Simulation summary

crystal & method & remark & result \\
\hline
1T-PtS$_2$ monolayer, free-standing, with adjacent upper-face and lower-face S vacancies at minimum separation and one Zr atom & RPBE on r2SCAN+rVV10 geometries & the same calculation in r2SCAN+rVV10 missed its lab check; may not be converged; the empty opening is metastable & saddle-point energy for permeation relative to the free atom -6.25 eV; energy at the top of the pass-through path measured from the adatom state on the pristine monolayer -1.43 eV \\
one O atom on free-standing graphene with a four-atom hole (one C and its three neighbours) & r2SCAN+rVV10 & not checked against measurements; roughly relaxed, and needn't be a minimum or a saddle & energy of the atom held in the neck of the largest channel, relative to the free atom 0.79 eV \\
one Si atom on suspended 1H-MoS$_2$ monolayer with a closest-spaced top–bottom pair of S vacancies & HSE06-D3(BJ) on r2SCAN+rVV10 geometries & r2SCAN+rVV10 missed the one such barrier measured; bonds of the sheet break open; partly strain, at r2SCAN+rVV10's lattice constant & saddle-point energy for passage through the sheet relative to the isolated atom -2.54 eV \\
one Cr atom on free-standing monolayer 1H-MoS2 with one S vacancy in the upper face, at 4% biaxial tension & r2SCAN+rVV10 & this method missed its lab check; the top is a crossing of two electronic states & saddle-point energy for permeation relative to the free atom -0.24 eV; transition-state energy for passing through the sheet, relative to bulk Cr 3.51 eV; energy at the top of the pass-through path measured from the adatom state on the pristine monolayer 1.62 eV \\
isolated Ca atom on defective free-standing ML InSe (one V_Se, upper face) & r2SCAN+rVV10 & this method missed its lab check & saddle-point energy for permeation relative to the free atom -1.71 eV; transition-state energy for passing through the sheet, relative to bulk Ca 0.53 eV; energy at the top of the pass-through path measured from the adatom state on the pristine monolayer -0.29 eV \\
1T-ZrS$_2$ monolayer, free-standing, with adjacent upper-face and lower-face S vacancies at minimum separation and one Sc atom & r2SCAN+rVV10 & this method missed its lab check; may not be converged; includes a lasting relaxation of the sheet; the empty opening is metastable; the highest hop lies on one face, not in the crossing & saddle-point energy for permeation relative to the free atom -3.64 eV; transition-state energy for passing through the sheet, relative to bulk Sc 0.55 eV; energy at the top of the pass-through path measured from the adatom state on the pristine monolayer 1.18 eV \\
one Au atom on free-standing monolayer 1H-MoSe2 with two neighbouring empty Se columns & rev-vdW-DF2 on r2SCAN+rVV10 geometries & the same calculation in r2SCAN+rVV10 missed its lab check & saddle-point energy for permeation relative to the free atom -2.17 eV; energy at the top of the pass-through path measured from the adatom state on the pristine monolayer -1.23 eV \\
one Se atom on suspended 1H-WS$_2$ monolayer with a closest-spaced top–bottom pair of S vacancies & RPBE-D3(0) on r2SCAN+rVV10 geometries & r2SCAN+rVV10 missed the one such barrier measured; bonds of the sheet break open; partly strain, at r2SCAN+rVV10's lattice constant & saddle-point energy for passage through the sheet relative to the isolated atom -0.24 eV; TS energy for passing through the layer relative to the pristine-layer adatom 1.15 eV \\